Calculated properties

r2SCAN predicts that Sc6GaTe3S2 (space group C2/m) has a real dielectric function ε_1(633 nm) of 0.73 and an imaginary part of the dielectric function at 633 nm of 11.
r2SCAN predicts that W5Si3 (space group I4/mcm) has a real dielectric function ε_1(633 nm) of -2.0 and an imaginary part of the dielectric function at 633 nm of 23.